First-principles data

1. β-Si3N4(0001) with 6.0 NH2/nm² and 6.0 NH/nm², band of the scissor of NH2 bonded to Si (mixed with the scissor of NH2 bonded to Hf and Si; one mode per cell) at the reacting site after the step N-H* + N-HfCl3* → (N)2HfCl2* + HCl (earlier: HfCl4 binds at N-H and loses Cl as HCl), 1.5 nm² per periodic cell: rev-vdW-DF2 (remark: not checked against measurements; the product may have lower forms) IR band intensity per simulation cell (electric field along the surface normal) 3.4 km/mol
2. reaction MoH2Cp2(g) + 2 SiH3N(CH3)2(g) → MoSi2(s) + 2 CpH(g) + 2 CH3NCH2(g) + 4 H2(g): CCSD(T) with measured sublimation enthalpies and rev-vdW-DF2's formation energy of the solid change in enthalpy on reaction, ΔH, at 298 K 0.69 eV
3. pristine cobalt (0001) substrate, surface Co atom (bonded to 9 Co, and to C and O of the adsorbate; 0.1 Å above the adsorbate-free surface's top heavy atom) beside intact adsorbed butanal, surface coverage 1.19 nm⁻²: RPBE ΔSCF on r²SCAN+rVV10 geometries (remark: its lab check passed, but had no case like this; about the mean of a spin-split line) Co 2p3/2 binding energy shift relative to the substrate peak 0.00 eV
4. cadmium telluride, Bi substitutional on Cd, net charge +1 e: DFT (r2SCAN) (remark: such values missed their lab check, which had only other elements) mean initial-state Te 3d binding energy shift of 4 atoms at 3.0 Å from the defect centre, relative to the pristine crystal 0.51 eV, mean initial-state Cd 3d binding energy shift of 11 atoms at 4.7 Å from the defect centre, relative to the pristine crystal 0.29 eV
5. monoclinic zirconia, In substitutional on Zr, charge 0, spin 1/2, about C1 symmetry, nucleus: In with 6 O at 2.10 to 2.36 Å, part of the defect, 2.5 Å from the atom with the most spin: r²SCAN on HSE06 geometries (remark: a lower, rearranged state exists) ¹¹⁵In nuclear quadrupole coupling constant 152 MHz, atomic spin population (Voronoi partitioning) 0.001 electrons
6. N dangling bond back-bonded to two Si with H added, near the interface of Si3N4 with the polar faces of Al0.25Ga0.75N, 5.4 Å deep in a-Si3N4 beyond interface no. 1 (metal-polar Al0.25Ga0.75N(0001)): DFT (r2SCAN) (remark: one site in one model; a lower structure may be missing; the defect moves or rebonds away from this site; not checked against measurements) binding energy of H relative to an interstitial H 5.7 Å into the amorphous Si3N4, EF at the conduction-band minimum of Al0.25Ga0.75N (positive = bound) 0.25 eV
7. monoclinic hafnium oxide, Sr substitutional on Hf adjacent to a W substitutional on Hf, charge -1, spin 1/2, about C1 symmetry, nucleus: Hf with 7 O at 2.03 to 2.24 Å, 3.55 Å from the atom with the most spin: r²SCAN on HSE06 geometries (remark: hardly checked against measurements for such a metal; the isotropic part lacks core polarization) ¹⁷⁷Hf Fermi contact hyperfine interaction 6.04 MHz, dipolar ¹⁷⁷Hf hyperfine coupling constant T (A∥ = a_iso + 2T) 0.37 MHz
8. a Ge dangling bond (backed by two Si and one Ge) near the interface of SiO2 on relaxed Si0.5Ge0.5(001), 0.5 Å into the Si0.5Ge0.5 from interface 2, total charge 0, reaction: Ge-H + NH3 → Ge-NH2 + H2: HISS + transition-state theory with a kT/h prefactor (remark: one path at one site in one model; the bonds that change differ from those named; an end point may not be fully relaxed; not checked against measurements) base-10 logarithm of the zero-point-corrected forward rate in s⁻¹ at 125 °C -5.9, base-10 logarithm of the zero-point-corrected forward rate in s⁻¹ at 400 °C 2.0, decadic logarithm of the ZPVE-corrected rate constant of the reverse reaction in s⁻¹ at 125 °C 8.9, decadic logarithm of the ZPVE-corrected rate constant of the reverse reaction in s⁻¹ at 400 °C 10.8
9. bixbyite indium oxide, Mo substitutional on In adjacent to the O self-interstitial, In site (6 × O, 2.13–2.23 Å), q = +3: DFT (r2SCAN) (remark: such values missed their lab check, which had only other elements) initial-state In 3d core-level binding energy shift relative to the pristine crystal for an atom 3.1 Å from the defect center 1.21 eV, initial-state In 3d core-level binding energy shift relative to the pristine crystal for an atom 3.2 Å from the defect center 0.93 eV, initial-state In 3d core-level binding energy shift relative to the pristine crystal for an atom 3.4 Å from the defect center 1.10 eV, indium 3d initial-state core-level shift (CLS) in binding energy with respect to the pristine crystal, for the one atom with the lower value among 2 inequivalent types 3.9 Å from the center of the defect 1.10 eV, initial-state chemical shift of the indium 3d binding energy, referenced to the perfect lattice, for the atom with the higher value of 2 distinct kinds lying 3.9 Å from the centre of the defect 1.30 eV
10. gallium arsenide, S substitutional on As adjacent to a vacancy on the Ga sublattice, charge -1, spin 1/2, about Cs symmetry, nucleus: As with 4 Ga at 2.45 to 2.50 Å, 4.17 Å from the atom with the most spin, mean of 2 alike: r²SCAN on HSE06 geometries ⁷⁵As nuclear quadrupole coupling constant 14.8 MHz, atomic spin population (Voronoi partitioning) 0.041 electrons
11. pristine gold (111) substrate, Cl atom (in Cl4Mo; bonded to Mo; Cl-Mo 2.25 Å) of the adsorbed product of the step MoCl5 → MoCl4* + Cl*, surface coverage 0.86 nm⁻²: r²SCAN ΔSCF on r²SCAN+rVV10 geometries (remark: its lab check passed, but had no case like this; the real surface's full reconstruction is left out; the product may have lower forms) Cl 2p3/2 binding energy (referenced to the Fermi level, calibrated to one measured line) 197.63 eV
12. reaction Ru(dmbd)(CO)3* → Ru(dmbd)(CO)2* + CO* on Al-terminated RuAl(100) precovered with 16.1 H per nm², 1.61 nm² cell, dmbd: 2,3-dimethylbutadiene: rev-vdW-DF2 (remark: the barrier may be too high, as the path starts above the reactants' lowest state; the saddle has no imaginary mode on a rigid slab) Ru–C distance in the transition state, breaking bond 2.85 Å, net atomic Bader charges summed over the adsorbate in the transition state -2.36 e, zero-point energy correction to the forward activation energy -0.04 eV
13. vapor-phase ligand metathesis of SiH2Br2 with AlH3 giving SiH3Br and AlH2Br: ωB97X-D3(BJ) Si-H bond length in the first product (bond formed by the reaction) 1.48 Å, MBO of the newly formed Si–H bond in product 1 0.95, Hirshfeld charge q(Si) in the first product 0.31 e, new Al–Br bond length in the second product 2.25 Å, Mayer bond order (MBO) of the newly formed Al–Br bond in the second product 1.18, Hirshfeld charge on Al in the second product 0.49 e
14. amorphous In-Ga-Zn-O (In:Ga:Zn = 1:4:1), O atom (neighbours Ga at 1.85 Å (which has 4 O), Ga at 1.92 Å (5 O), Ga at 2.09 Å (5 O); 3.06 Å from the defect) at an O vacancy holding one H (charge +1; as H on metal; the missing O was bonded to 1 In, 1 Ga and 1 Zn; nearest metals Ga at 1.9 Å, In at 2.2 Å, Zn at 2.2 Å, Ga at 3.4 Å and Ga at 3.6 Å): HSE06 ΔSCF on r²SCAN geometries (remark: not checked against measurements; a learned potential made the glass; without the cell's charged background, about 0.2 eV higher per unit of positive charge) O 1s XPS binding energy shift vs. the mean over O atoms in the defect-free film 0.27 eV
15. Zn2SnO4 (P4122) doped to 1.5×10²¹ cm⁻³ with W on the Sn sublattice (12.5% of sites), neutral dopants in a periodic supercell, undoped r2SCAN lattice parameters, without SOC: LAK on r²SCAN geometries (remark: not checked against measurements; dopant states pin the Fermi level, so the carrier count is an estimate) mean energy of the second-lowest majority-spin tungsten d level in the conduction band above the valence band maximum 3.78 eV, lower edge of the second-lowest majority-spin W d resonance in the conduction band relative to the valence band maximum 3.65 eV, upper edge of the second-lowest majority-spin tungsten d level in the conduction band above the valence-band maximum 3.94 eV, filling of the second-lowest majority-spin W d level in the conduction band 0.0 %, localisation on W of the next-to-lowest majority-spin W d level in the conduction band 65 %
16. ordered Mg0.5Zn0.5Se [P-4m2, No. 115], Ta substitutional on Mg, atomically ordered alloy: DD-RSH-CAM (remark: spin-orbit coupling matters here, and is left out; less sure for a partly filled d or f shell) trap level Et − Ev (+2/+3) 0.79 eV, trap depth Ec − Et (+2/+3) 2.96 eV, trap level Et − Ev (+1/+2) 1.52 eV, trap depth Ec − Et (+1/+2) 2.24 eV, trap level Et − Ev (0/+1) 3.23 eV, trap depth Ec − Et (0/+1) 0.52 eV